Calculations on PbSn₄S₂Se₃ in Imm2 with HISS yield a calculated min. direct gap of 0.230 eV.

Calculations on ZnLiZrSc in P4mm with TM (remark: doubtful: it includes the strain energy of another functional's geometry) yield a formation energy from the elements of -0.02 eV per atom.